* Cd4MgSe3Te2 (Cm, #8), neutral vacancy on the tellurium sublattice (VTe) (next to 4 Cd), 30-atom cell, from the pure elements: GGA-PBEsol ΔE_f 2.30 eV
* ordered In0.5Ga0.5Se, neutral vacancy on the selenium sublattice (VSe) (next to 1 Ga and 2 In) in a sheet, 48-atom cell, from the pure elements: r²SCAN ΔE_f 1.98 eV